Relaxed structures from a DFT study of the reaction CuI* → Cu* + I* on Al-terminated θ-CuAl2(001) precovered with 21.9 Cu per nm²

They can include metastable forms and reference structures, such as a clean host or a free molecule. Learned potentials proposed many of the starting structures, and made any amorphous part.

A slab (Al64Cu56), relaxed in rev-vdW-DF2 with the first 48 atoms held:
120
Lattice="12.0884 0 0 0 12.0884 0 0 0 25" pbc="T T F"
Al 3.979 0.957 6
Al 10.023 0.957 6
Al 0.957 2.065 6
Al 7.001 2.065 6
Al 5.088 3.979 6
Al 11.132 3.979 6
Al 2.065 5.088 6
Al 8.11 5.088 6
Al 3.979 7.001 6
Al 10.023 7.001 6
Al 0.957 8.11 6
Al 7.001 8.11 6
Al 5.088 10.023 6
Al 11.132 10.023 6
Al 2.065 11.132 6
Al 8.11 11.132 6
Cu 0 0 7.218
Cu 6.044 0 7.218
Cu 3.022 3.022 7.218
Cu 9.066 3.022 7.218
Cu 0 6.044 7.218
Cu 6.044 6.044 7.218
Cu 3.022 9.066 7.218
Cu 9.066 9.066 7.218
Al 2.065 0.957 8.435
Al 8.11 0.957 8.435
Al 5.088 2.065 8.435
Al 11.132 2.065 8.435
Al 0.957 3.979 8.435
Al 7.001 3.979 8.435
Al 3.979 5.088 8.435
Al 10.023 5.088 8.435
Al 2.065 7.001 8.435
Al 8.11 7.001 8.435
Al 5.088 8.11 8.435
Al 11.132 8.11 8.435
Al 0.957 10.023 8.435
Al 7.001 10.023 8.435
Al 3.979 11.132 8.435
Al 10.023 11.132 8.435
Cu 0 0 9.653
Cu 6.044 0 9.653
Cu 3.022 3.022 9.653
Cu 9.066 3.022 9.653
Cu 0 6.044 9.653
Cu 6.044 6.044 9.653
Cu 3.022 9.066 9.653
Cu 9.066 9.066 9.653
Al 11.152 10.029 10.633
Al 2.116 5.122 10.701
Al 8.085 5.069 10.728
Al 3.98 0.916 10.833
Al 10.003 7.015 10.793
Al 7.053 8.125 10.785
Al 5.06 10.054 10.817
Al 2.086 11.087 10.836
Al 8.138 11.169 10.837
Al 10.056 0.942 10.86
Al 0.986 2.021 10.857
Al 7.018 2.069 10.872
Al 5.133 3.994 10.877
Al 11.148 3.983 10.861
Al 4.05 7.068 10.945
Al 1.012 8.05 10.873
Cu 9.1 3.035 12.049
Cu 6.026 0.017 12.09
Cu 3.132 2.946 12.053
Cu 6.132 6.052 12.128
Cu 9.194 9.169 12.12
Cu 11.927 6.048 12.159
Cu 3.063 9.069 12.192
Cu 0.084 11.984 12.172
Cu 2.203 6.589 12.724
Cu 5.555 8.464 12.735
Cu 9.37 5.512 12.805
Cu 11.92 9.352 12.777
Al 1.141 3.991 12.995
Al 11.153 2.01 13.177
Al 8.241 1.047 13.264
Al 5.085 2.07 13.301
Al 4.035 4.95 13.327
Al 7.145 4.096 13.356
Al 7.34 10.293 13.353
Al 1.964 1.291 13.485
Al 10.43 7.663 13.646
Al 10.183 11.106 13.573
Al 7.731 7.424 13.665
Al 1.716 10.606 13.676
Al 4.431 10.663 13.674
Al 3.774 7.614 14.302
Cu 9.332 3.385 14.432
Al 11.222 5.045 14.402
Cu 6.179 0.149 14.518
Al 0.963 7.95 14.535
Cu 5.832 6.152 14.636
Cu 2.969 3.176 14.774
Cu 0.187 0.267 14.854
Cu 1.582 5.316 15.018
Cu 0.313 2.884 15.082
Cu 6.044 9.183 15.129
Cu 5.475 3.714 15.161
Cu 8.746 9.181 15.214
Cu 8.363 11.658 15.296
Cu 10.102 1.32 15.406
Cu 7.407 2.139 15.374
Cu 2.707 11.98 15.418
Cu 9.476 6.604 15.614
Cu 4.558 1.488 15.703
Cu 7.717 4.822 15.719
Cu 3.194 9.503 15.79
Cu 3.831 5.395 15.884
Cu 11.031 8.575 15.942
Cu 0.838 10.13 15.952
Cu 10.589 10.945 15.999
Cu 7.247 7.324 16.218
Cu 4.915 11.132 16.218
Cu 11.908 6.374 16.342
Cu 2.257 7.27 16.446
Cu 10.137 4.391 16.453
Cu 4.761 7.627 16.523
